[SG4] NbSe2Cl2 (space group C2/m) (remark: doubtful: it includes the strain energy of another functional's geometry): ΔEf = -0.9 eV per atom
[r²SCAN] CaMnSn (space group P4/nmm): ΔEf = -0.6 eV per atom
[PET-OMAD-S (machine-learned potential)] Sn2InAu2Sb (space group P-4m2): ΔEf = -0.1 eV per atom
[PET-OMat-S (machine-learned potential)] AlGa2B2N5 (space group R3m): ΔEf = -0.7 eV per atom
[r²SCAN] In2La4O (space group I4/mmm): ΔEf = -1.2 eV per atom
[PBEsol] Sr2Sc2Si2PN5 (space group P1): ΔEf = -1.3 eV per atom
[PBEsol] OsTeSe (space group Pmn21) (remark: doubtful: two programs disagree under PBEsol): ΔEf = -0.1 eV per atom
[PBEsol] InCu4Fe (space group F-43m) (remark: not the ground state): ΔEf = 0.2 eV per atom
[PBEsol] Hg3SrF8 (space group Pm-3m): ΔEf = -2.0 eV per atom
[r²SCAN] HfCu2P2 (space group P-3m1): ΔEf = -0.7 eV per atom
[PBEsol] ordered Si2.5Ge0.5C2 (space group I-4): ΔEf = 0.0 eV per atom
[PET-OMat-S (machine-learned potential)] Ni5Fe (space group P-6m2): ΔEf = 0.0 eV per atom
[vdW-DF-cx] Zr2TeSe6 (space group C2/m) (remark: doubtful: it includes the strain energy of another functional's geometry): ΔEf = -0.9 eV per atom
[LDA] Al3Ga2InAs6 (space group P3m1): ΔEf = -0.3 eV per atom
[PET-OMAD-S (machine-learned potential)] Ti3C2Ga MAX phase: ΔEf = -0.9 eV per atom
[MACE-MPA-0 (machine-learned potential)] Zn4TiSc3 (space group P4/mmm): ΔEf = -0.3 eV per atom
[optB88-vdW] ordered Hf0.5Ti0.5B2 (space group Pmmm) (remark: doubtful: it includes the strain energy of another functional's geometry): ΔEf = -1.0 eV per atom
[r²SCAN+D3(BJ)] HfSSe (space group P-3m1): ΔEf = -1.7 eV per atom
[r²SCAN+D4] defect stannite Ga2ZnSe4: ΔEf = -0.8 eV per atom
[r²SCAN] TaCs3Te2Po2 (space group Fmm2): ΔEf = -0.9 eV per atom
[optPBE-vdW] HgLiRbTe2 (space group I-4m2): ΔEf = -0.8 eV per atom
[HSE06] Zn3Zr (space group Pm-3m) (remark: doubtful: it includes the strain energy of another functional's geometry): ΔEf = -0.3 eV per atom
[r²SCAN] Sn2Zn2GeO8 (space group C2): ΔEf = -1.7 eV per atom
[r²SCAN+D3(BJ)] Nb2YK3O8 (space group P-3m1): ΔEf = -2.9 eV per atom